Computed values

optB86b-vdW run on lithium iridium bismuth oxide LiIrBi2O6 in R3, No. 146, (11-20)-plane biaxial strain: -1.2% finished: calculated band gap = 0.00 eV
WC run on Ti2IrSi5 in C222, on the lattice of Ti2IrAl5 finished: density of states within about 0.2 eV of the Fermi level = 0.567 states/eV per atom
BEEF-vdW run on Ca2Cu2PAs in P-6m2 finished: energy of formation = -0.83 eV/atom
PET-OMat-S (machine-learned potential) run on Ti3Co2Ir3 in P-62m finished: volume = 14.0 Å³/atom
r²SCAN run on intermetallic Ir2AgAuSn8 in I4/mmm, No. 139 finished: density of states within about 0.4 eV of the Fermi level = 0.396 states/eV per atom
MACE-MPA-0 (machine-learned potential) run on intermetallic ScPt2Zn in I4/mmm, No. 139, uniaxially strained by -2.25% along [100] finished: energy relative to the unstrained cell = 3.083 meV/atom, uniaxial stress, positive in tension = -2.684 GPa
optB86b-vdW run on calcium bismuth oxide Ca5Bi2O2 in P4/mmm, No. 123 finished: energy of formation = -1.93 eV/atom
optB86b-vdW run on CaCdSi in P63/mmc finished: volume = 22.8 Å³/atom
r2SCAN+D3(BJ) run on Li2TeBr6 in P-31m, No. 162 finished: energy of formation = -1.20 eV/atom
HSE03 run on ordered Cd0.75Hg0.25Se in Pm-3m, No. 221 finished: volume = 23.2 Å³/atom
PBEsol run on barium strontium aluminum oxide BaSr2AlO in P4/mmm, No. 123 finished: elastic constant C33 = 75.78 GPa, elastic constant C44 = 27.52 GPa, Drude plasma energy (mean over directions) = 2.810 eV, Drude plasma energy (in the basal plane) = 2.947 eV, Drude plasma energy (along c) = 2.515 eV, resistivity times mean free path, ρλ (mean over directions) = 21.15 10⁻¹⁶ Ω m²
WC run on A15 Ti3Pd finished: energy of formation = -0.38 eV/atom
r²SCAN run on intermetallic TiTa2W3 in P2/m, No. 10 finished: volume = 16.6 Å³/atom
PBEsol run on strontium aluminum selenide SrAl2Se4 in P4/nbm, No. 125 finished: mean electron mass = 0.39 m_e
r²SCAN run on Ga2BiPO8 in Cmmm, No. 65 finished: lowest optical phonon at the zone centre (negative if imaginary) = 106.2 cm⁻¹
rVV10 run on hafnium tin platinum selenide Hf2SnPtSe8 in P2/m, No. 10, uniaxially strained by +2.4% along [100] (remark: without LO-TO splitting) finished: top optical phonon = 213 cm-1